[DFT (LDA)] ordered ZnS0.5Se0.5 (#160), [1-100] axis strained uniaxially by +0.75%: calculated VBM–CBM gap = 1.1 eV